{"formula": "Ca3RhCu", "sg": "P21/m, No. 11", "xc": "r2SCAN", "Rh-site bond length averaged over the 8 nearest neighbours [angstrom]": 3.036}